DFT results

Calculations on wurtzite Al0.75Sc0.25N with Y on 8.33% of the cation sites ((0001) film at 0% biaxial strain, one quasi-random Al32Sc12Y4N48 cell, single domain) with DFT-LDA (remark: the same calculation in r2SCAN+rVV10 missed its lab check) yield an effective d33 of a film clamped by its substrate, along the film normal of 12.75 pm/V.

With r²SCAN+rVV10, we obtain for wurtzite AlN alloyed with Sc at 41.7% of the cation sites (single-domain (0001) epitaxial film, -2% biaxial strain, alloy modeled by one Al28Sc20N48 SQS) (remark: not checked against measurements) an effective d33 of a film clamped by its substrate, along the film normal of 8.83 pm/V.

With r2SCAN meta-GGA, we obtain for wurtzite AlN alloyed with Gd at 8.33% of the cation sites (single-domain (0001) epitaxial film, +1% biaxial strain, alloy modeled by one Al44Gd4N48 SQS) (remark: the same calculation in r2SCAN+rVV10 missed its lab check) an effective d33 of a film clamped by its substrate, along the film normal of 5.64 pm/V.

With r²SCAN+rVV10, we obtain for wurtzite Al0.75Sc0.25N alloyed with Ga at 8.33% of the cation sites (single-domain (0001) epitaxial film, +1% biaxial strain, alloy modeled by one Al32Sc12Ga4N48 SQS) (remark: this method missed its lab check) an effective d33 of a film clamped by its substrate, along the film normal of 10.50 pm/V.